Computed values

LBO (LiB3O5) in Pna21 / r2SCAN meta-GGA / avg. Bader vol. (Li): 3.3 Å^3 / avg. Bader vol. (B): 1.4 Å^3 / avg. Bader vol. (O): 14.5 Å^3
Y<sub>6</sub>GeTe<sub>2</sub>S<sub>3</sub> in No. 12 / r2SCAN meta-GGA / avg. Bader vol. (Y): 16.2 Å^3 / avg. Bader vol. (Ge): 34.4 Å^3 / avg. Bader vol. (Te): 38.6 Å^3 / avg. Bader vol. (S): 28.6 Å^3
Sr<sub>4</sub>Se<sub>3</sub>S in No. 166 / r2SCAN+rVV10 / avg. Bader vol. (Sr): 19.3 Å^3 / avg. Bader vol. (Se): 40.7 Å^3 / avg. Bader vol. (S): 37.0 Å^3
ZnCrTiS<sub>4</sub> in No. 74 / r2SCAN meta-GGA / avg. Bader vol. (Zn): 13.3 Å^3 / avg. Bader vol. (Cr): 9.8 Å^3 / avg. Bader vol. (Ti): 9.5 Å^3 / avg. Bader vol. (S): 24.0 Å^3
MgRu2O6 in P-31m / r2SCAN meta-GGA / avg. Bader vol. (Mg): 5.0 Å^3 / avg. Bader vol. (Ru): 9.7 Å^3 / avg. Bader vol. (O): 12.3 Å^3
C12H17NO4S in P21 / r2SCAN+rVV10 / avg. Bader vol. (C): 7.6 Å^3 / avg. Bader vol. (H): 6.4 Å^3 / avg. Bader vol. (O): 17.1 Å^3 / avg. Bader vol. (N): 11.1 Å^3 / avg. Bader vol. (S): 6.1 Å^3
Sr<sub>2</sub>NiCuSn<sub>4</sub> in No. 38 / r2SCAN meta-GGA / avg. Bader vol. (Sr): 20.0 Å^3 / avg. Bader vol. (Ni): 18.1 Å^3 / avg. Bader vol. (Cu): 18.8 Å^3 / avg. Bader vol. (Sn): 30.5 Å^3
BPd₂RhSr in P4/mmm / r2SCAN meta-GGA / avg. Bader vol. (Sr): 15.6 Å^3 / avg. Bader vol. (Rh): 19.2 Å^3 / avg. Bader vol. (Pd): 18.8 Å^3 / avg. Bader vol. (B): 7.5 Å^3
Pr2Fe2O3S2 in I4/mmm / r2SCAN meta-GGA / avg. Bader vol. (Pr): 17.9 Å^3 / avg. Bader vol. (Fe): 10.3 Å^3 / avg. Bader vol. (O): 12.7 Å^3 / avg. Bader vol. (S): 24.8 Å^3
La3PdZn2 in P4/mmm / r2SCAN meta-GGA / avg. Bader vol. (La): 24.5 Å^3 / avg. Bader vol. (Pd): 28.3 Å^3 / avg. Bader vol. (Zn): 26.7 Å^3
Sc<sub>4</sub>Se<sub>3</sub>S<sub>2</sub> in No. 12 / r2SCAN meta-GGA / avg. Bader vol. (Sc): 10.9 Å^3 / avg. Bader vol. (Se): 30.6 Å^3 / avg. Bader vol. (S): 29.2 Å^3
La<sub>2</sub>YTe<sub>4</sub> in No. 74 / r2SCAN+rVV10 / avg. Bader vol. (La): 23.8 Å^3 / avg. Bader vol. (Y): 17.0 Å^3 / avg. Bader vol. (Te): 46.1 Å^3
ScNiRhIn in F-43m / r2SCAN meta-GGA / avg. Bader vol. (Sc): 10.1 Å^3 / avg. Bader vol. (Ni): 15.6 Å^3 / avg. Bader vol. (Rh): 20.7 Å^3 / avg. Bader vol. (In): 17.1 Å^3
vanadyl difluoride in No. 144 / r2SCAN+U / avg. Bader vol. (V): 7.0 Å^3 / avg. Bader vol. (O): 14.8 Å^3 / avg. Bader vol. (F): 13.8 Å^3
RbNaWS<sub>4</sub> in No. 11 / r2SCAN+rVV10 / avg. Bader vol. (Rb): 28.1 Å^3 / avg. Bader vol. (Na): 9.8 Å^3 / avg. Bader vol. (W): 14.9 Å^3 / avg. Bader vol. (S): 34.9 Å^3
Na2I3Br6 in C2/c / r2SCAN+rVV10 / avg. Bader vol. (Na): 9.5 Å^3 / avg. Bader vol. (I): 41.6 Å^3 / avg. Bader vol. (Br): 38.9 Å^3
SrRhPtGe<sub>2</sub> in No. 119 / r2SCAN meta-GGA / avg. Bader vol. (Sr): 17.7 Å^3 / avg. Bader vol. (Rh): 19.5 Å^3 / avg. Bader vol. (Pt): 22.6 Å^3 / avg. Bader vol. (Ge): 18.3 Å^3
Na2DyWO4(PO4) in Ibca / r2SCAN meta-GGA / avg. Bader vol. (Na): 9.8 Å^3 / avg. Bader vol. (Dy): 12.6 Å^3 / avg. Bader vol. (W): 11.8 Å^3 / avg. Bader vol. (P): 2.7 Å^3 / avg. Bader vol. (O): 17.4 Å^3
ScCuGa2 in Cmcm / r2SCAN meta-GGA / avg. Bader vol. (Sc): 12.0 Å^3 / avg. Bader vol. (Cu): 16.6 Å^3 / avg. Bader vol. (Ga): 18.5 Å^3
Cu3Co3Se8 in R-3m / r2SCAN meta-GGA / avg. Bader vol. (Cu): 13.6 Å^3 / avg. Bader vol. (Co): 10.2 Å^3 / avg. Bader vol. (Se): 22.6 Å^3
ErNi10Si2 in P4/nmm / r2SCAN meta-GGA / avg. Bader vol. (Er): 13.6 Å^3 / avg. Bader vol. (Ni): 11.5 Å^3 / avg. Bader vol. (Si): 10.8 Å^3
Sn<sub>5</sub>Bi in No. 191 / r2SCAN meta-GGA / avg. Bader vol. (Sn): 28.3 Å^3 / avg. Bader vol. (Bi): 31.0 Å^3
Sr<sub>2</sub>GaRuO<sub>6</sub> in No. 225 / r2SCAN meta-GGA / avg. Bader vol. (Sr): 15.5 Å^3 / avg. Bader vol. (Ga): 6.5 Å^3 / avg. Bader vol. (Ru): 9.4 Å^3 / avg. Bader vol. (O): 12.0 Å^3
Ac(OH)2Cl in P21/m / r2SCAN meta-GGA / avg. Bader vol. (Ac): 21.4 Å^3 / avg. Bader vol. (O): 14.9 Å^3 / avg. Bader vol. (H): 2.9 Å^3 / avg. Bader vol. (Cl): 30.7 Å^3